Calculated properties

Crystal & Symmetry & Functional & Remark & Theoretical bandgap [eV] & experimental value \\
\hline
Ca9Ge3N2 & P-3m1 & HSE & - & 0.00 & - \\
monoclinic palladium tin sulfide (PdSnS$_{4}$) & P2/m & HSE & - & 0.88 & - \\
orthorhombic yttrium bismuth phosphide (Y$_{4}$Bi$_{3}$P) & Cmmm & HSE & - & 0.00 & - \\
monoclinic calcium cadmium zinc oxide (CaCd$_{2}$ZnO$_{4}$) & P2/m & HSE & - & 2.07 & - \\
orthorhombic cesium terbium cadmium selenide (CsTbCdSe$_{3}$) & Cmcm & HSE & 4f levels left out & 3.10 & band gap 2.67 eV (single crystal, (010) face) \\
triclinic C$_{7}$H$_{5}$N$_{3}$O$_{2}$ & P$\bar{1}$ & HSE & - & 3.45 & - \\
triclinic C$_{22}$H$_{22}$CoN$_{8}$O$_{6}$S$_{2}$ & P$\bar{1}$ & HSE & - & 3.58 & - \\
tetragonal barium silver oxide (BaAg$_{2}$O$_{2}$) & I4$_{1}$/amd & HSE & - & 3.06 & - \\
tetragonal LiLa$_{2}$AgO$_{2}$Se$_{2}$ & P$\bar{4}$m2 & r²SCAN & - & 2.50 & - \\
PbBi2Fe2TiO9 & Cmm2 & HSE & - & 3.01 & - \\
tetragonal Sr-Ca-Pd compound SrCa$_{2}$Pd$_{2}$ & P4/mbm & r²SCAN & - & 0.00 & - \\
monoclinic silver iridium sulfide (AgIrS$_{2}$) & P2/c & HSE & - & 1.58 & - \\
hexagonal Ca-Mg-Au compound Ca$_{3}$Mg$_{2}$Au$_{3}$ & P6$_{3}$/mcm & r²SCAN & - & 0.00 & - \\
tetragonal neodymium manganese oxide (NdMnO$_{4}$) & I4$_{1}$/amd & HSE & 4f levels left out & 3.20 & - \\
Y12Fe2In3 & I4/mmm & r²SCAN & - & 0.00 & - \\
rhombohedral strontium zirconium antimonide (SrZrSb$_{2}$) & R$\bar{3}$m & HSE & - & 0.00 & - \\
Mn3Co4Ga & I4/mmm & r²SCAN & - & 0.00 & - \\
trigonal TlCdSeCl & P3m1 & HSE & - & 2.32 & - \\
LaCePr2N4 & P2/m & HSE & 4f levels left out & 0.00 & - \\
cubic Ag-Pd-Sn compound Ag$_{2}$PdSn & F$\bar{4}$3m & r²SCAN & - & 0.00 & - \\
NaMnAs & P4/nmm & HSE & - & 1.64 & - \\
monoclinic hafnium palladium phosphide (Hf$_{3}$Pd$_{4}$P$_{4}$) & Pm & r²SCAN & - & 0.00 & - \\
Au4SiSb & P-1 & HSE & - & 0.00 & - \\
BaIn(BO3)F2 & P63/m & HSE & - & 5.54 & - \\